cubic perovskite BaMoO3 (space group Pm-3m, No. 221), +0.5% uniaxial strain along [001] | HSE12s (remark: without LO-TO splitting) | top zone-centre optical mode: 559 1/cm
Ta10ZrV (space group C2/m, No. 12) | DFT-r2SCAN (remark: without LO-TO splitting) | top zone-centre optical mode: 193 1/cm